Crystal & Symmetry & Method & Highest infrared-active longitudinal optical mode frequency [cm-1] \\
\hline
CoO2 & C2/m & r²SCAN+U+rVV10 and HSE06 & 736 \\
trigonal GeAsTe$_{3}$ & P$\bar{3}$1m & r²SCAN and r²SCAN+rVV10 & 235 \\
tetragonal ordered Mg$_{0.9375}$Zn$_{0.0625}$O & P4/mmm & r2SCAN & 711 \\
Cd2(SO4)(OH)2 & C2/c & r2SCAN & 3674 \\
Sr2ZnP2 & Ibam & r²SCAN and r²SCAN+rVV10 & 309 \\
rhombohedral Ca$_{2}$Ti$_{7}$O$_{16}$ & R$\bar{3}$ & r2SCAN & 779 \\
rhombohedral RbTlO$_{2}$ & R$\bar{3}$m & r2SCAN & 430 \\
InGeSe & R-3m & r²SCAN and r²SCAN+rVV10 & 231 \\
FeSbSe & P21/c & r2SCAN & 348 \\
tetragonal Cu$_{2}$ZnSiSe$_{4}$ & I$\bar{4}$2m & r2SCAN & 417 \\
Ag2CO3 & P21/m & r2SCAN & 1497 \\
orthorhombic LaYO$_{3}$ & Ibca & r2SCAN & 589 \\
half-Heusler TaFeSb & - & r2SCAN & 360 \\
Ba2MgSnS5 & Cmc21 & r²SCAN and r²SCAN+rVV10 & 385 \\
tetragonal BaGd$_{2}$Sc$_{2}$O$_{7}$ & P4$_{2}$/mnm & r²SCAN and HSE06 & 717 \\
monoclinic Bi$_{6}$TiO$_{8}$(PO$_{4}$)$_{2}$ & C2 & r2SCAN & 1152 \\